Simulation summary

r2SCAN run on a-InGaZnO4 (cooling rate 3 K/ps), O atom (bonded to 3 Ga and 1 Zn; 3.09 Å from the defect) at interstitial H (charge +1; as a hydroxyl; nearest metals Ga at 2.3 Å, Zn at 2.4 Å, Zn at 2.5 Å, Ga at 2.6 Å and Zn at 3.2 Å) (remark: such values missed their lab check; a learned potential made the glass) finished: C_Q (e²qQ/h) of ¹⁷O = -3.13 MHz, asymmetry η_Q of the quadrupole coupling tensor = 0.46